Simulation summary

formula	symmetry	theory	average volume per atom [Å3/atom]
LiCrVF6 (lithium chromium vanadium fluoride)	No. 102	r2SCAN+rVV10	10.9